In2SiGeO7 (Cm) by PBEsol (remark: doubtful: it includes the strain energy of another functional's geometry) -> E_mix (ref. In₂Ge₂O₇ and In₂Si₂O₇, both C2/m) 4.177 meV/atom